DFT results

Crystal, Space group, Functional, Mean distance from the Ag site to its 11 nearest neighbours [Å]
MgAg2Zn6, C2/m, r2SCAN, 2.814